First-principles data

Crystal & Symmetry & Case & Theory & Remark & Result \\
\hline
Sr3MgNb2O9 & P-3m1 & +0.5% uniaxial strain along [11-20] & WC & doubtful: it includes the strain energy of another functional's geometry & energy relative to the unstrained structure 0.928 meV/atom \\
Mo$_5$Nb$_2$ & Fmmm & ε_[100] = +1%, uniaxial & CHGNet 0.3.0 (machine-learned potential) & - & energy relative to the unstrained structure 0.592 meV/atom; σ$_{uniaxial}$ (tensile > 0) 1.131 GPa \\